{"compound": "YbCdP2O7", "space_group": "P-1", "method": "r2SCAN meta-GGA", "number of electrons in occupied 3p states per P atom": 1.0, "occupied P 3p band centre relative to EF [eV]": -9.66, "number of electrons in occupied 2p states per O atom": 4.7, "occupied O 2p band centre relative to EF [eV]": -7.47}
{"compound": "InGa2PaCl8", "space_group": "P2/m", "method": "r2SCAN+SOC", "spin-orbit-induced spin splitting in the valence band [meV]": 0.00, "α (VB spin splitting) [eV Å]": 0.00, "spin splitting ΔCB [meV]": 0.00, "spin-splitting parameter α of the conduction band [eV Å]": 0.00}
{"compound": "Ca8Ga2Sn", "space_group": "C2/m", "method": "r2SCAN meta-GGA", "d ln μ/d ln V of the magnetic moment μ": 1.24, "modulus of hydrostatic compression [GPa]": 26.5}
{"compound": "Li7TaO6", "space_group": "R3", "method": "HSE06 hybrid DFT", "computed energy gap [eV]": 6.1}
{"compound": "C18H11BrCl2N2O", "space_group": "P-1", "method": "r2SCAN+rVV10", "number of electrons in occupied 2p states per C atom": 2.6, "normalized first moment of the occupied C 2p projected density of states about the VBM [eV]": -5.74, "number of electrons in occupied 1s states per H atom": 0.6, "normalized first moment of the occupied H 1s projected density of states about the VBM [eV]": -6.94, "number of electrons in occupied 2p states per O atom": 3.9, "normalized first moment of the occupied O 2p projected density of states about the VBM [eV]": -6.19}
{"compound": "K3NbBr2Cl6", "space_group": "C2/m", "method": "r2SCAN+rVV10", "computed energy gap [eV]": 1.2}
{"compound": "Pd12Cu3Ga", "space_group": "P4/mmm", "method": "r2SCAN meta-GGA", "Pd–Cu nearest-neighbor distance [Å]": 2.71, "nearest-neighbour Pd–Pd distance [Å]": 2.71, "Pd–Ga nearest-neighbor distance [Å]": 2.73}
{"compound": "Ta2Cr3Cu", "space_group": "P6_3/mmc", "method": "r2SCAN meta-GGA", "imaginary dielectric function ε2 (interband only) at 3 eV": 20, "imaginary dielectric function ε2 (interband only) at 5 eV": 12}